r²SCAN+rVV10 gives the (101) surface of KAuH3 (space group P4/mbm) a surface energy of 0.37 J/m2.
r2SCAN gives the (230) surface of Cu2HgSiSe4 (space group Pmn21) a surface energy of 0.27 J/m2.
r2SCAN gives a (230)-oriented surface of HgZn₃O₄ (space group Pmn2₁, orthorhombic) a surface energy of 0.88 J/m2.
r2SCAN gives a (102̄)-oriented surface of double perovskite tricalcium tungstate (remark: perhaps lowered by a distortion) a surface energy of 1.14 J/m2.
r²SCAN+rVV10 predicts that a (120)-oriented surface of (C₂H₆)(CH₄)(HCl)₂(PBrF₂) (space group P1, triclinic) (remark: perhaps lowered by a distortion) has a surface energy of 0.09 J/m2.
r2SCAN predicts that a (021)-oriented surface of MgZnSi (space group Cmmm, orthorhombic) (remark: perhaps lowered by a distortion) has a surface energy of 0.43 J/m2.
r²SCAN+rVV10 gives a (100)-oriented surface of NaVCl₆ (space group C2/c, monoclinic) (remark: perhaps lowered by a distortion) a surface energy of 0.17 J/m2.
r2SCAN predicts that a (331)-oriented surface of zirconium dodecaboride (space group Fm3̄m, cubic) has a surface energy of 2.87 J/m2.
r2SCAN predicts that the (10-10) surface of Cu11Zn3GeS15 (space group P31m) has a surface energy of 0.48 J/m2.
r²SCAN+rVV10 predicts that a (100)-oriented surface of SiO(SeO₃) (space group C2/m, monoclinic) has a surface energy of 0.41 J/m2.
r2SCAN gives the (110) surface of Cu2AlBSe4 (space group I-4) (remark: perhaps lowered by a distortion) a surface energy of 0.76 J/m2.
r2SCAN predicts that the (112) surface of In16O17 (space group Cm) has a surface energy of 0.66 J/m2.
r2SCAN predicts that a (230)-oriented surface of Zn₃WN₄ (space group Pmn2₁, orthorhombic) has a surface energy of 1.07 J/m2.
r2SCAN gives a (010)-oriented surface of aluminum arsenate (space group P2/c, monoclinic) a surface energy of 1.08 J/m2.
r2SCAN predicts that a (100)-oriented surface of Li₅Cu₄V₃S₁₂ (space group P222, orthorhombic) has a surface energy of 0.28 J/m2.
r²SCAN+rVV10 predicts that the (100) surface of Cu3Ge5P6 (space group I-43m) has a surface energy of 1.18 J/m2.
r2SCAN gives a (0001)-oriented surface of LaGa₂AlN₄ (space group P3₁21, trigonal) a surface energy of 1.70 J/m2.
r2SCAN predicts that the (011) surface of gamma-Y2Si2O7 (space group P21/c) has a surface energy of 1.29 J/m2.
r2SCAN gives a (101)-oriented surface of tricopper silicide (space group Pmmn, orthorhombic) a surface energy of 1.29 J/m2.
r2SCAN predicts that a (221)-oriented surface of Ta₂IrB₂ (space group P4/mbm, tetragonal) has a surface energy of 3.02 J/m2.
PBEsol predicts that the (10-17) surface of La2MgSi2S2 (space group R-3m) has a surface energy of 0.67 J/m2.
r²SCAN+rVV10 gives a (110)-oriented surface of BaSn₇S₈ (space group Cm, monoclinic) a surface energy of 0.45 J/m2.
r2SCAN predicts that a (112̄1)-oriented surface of molybdenum disilicide (space group P6₂22, hexagonal) has a surface energy of 2.39 J/m2.
r2SCAN predicts that the (321) surface of CaMg8Ag4 (space group I4/mmm) has a surface energy of 0.88 J/m2.
r2SCAN predicts that a (141)-oriented surface of In₃AsP₂ (space group Imm2, orthorhombic) has a surface energy of 0.80 J/m2.
r2SCAN predicts that a (101̄1)-oriented surface of lithium strontium phosphate (space group P6₃, hexagonal) has a surface energy of 0.81 J/m2.
r²SCAN+rVV10 gives a (111)-oriented surface of Mg₂Cd₈Sb₃As₁₇ (space group C2, monoclinic) (remark: perhaps lowered by a distortion) a surface energy of 0.68 J/m2.
r²SCAN+rVV10 gives a (213̄0)-oriented surface of Li₂MgB₃ (space group P6₃/mmc, hexagonal) a surface energy of 1.01 J/m2.
r2SCAN predicts that the (0001) surface of ZrTa2B6 (space group P6/mmm) has a surface energy of 2.97 J/m2.
r2SCAN gives a (0001)-oriented surface of Ba₂SnWO₆ (space group R3̄, rhombohedral) (remark: perhaps lowered by a distortion) a surface energy of 0.28 J/m2.
r2SCAN predicts that a (111)-oriented surface of Zr₃CdO (space group Pm3̄m, cubic) has a surface energy of 1.51 J/m2.
r2SCAN predicts that the (103) surface of TaW2Si6 (space group I4/mmm) has a surface energy of 2.25 J/m2.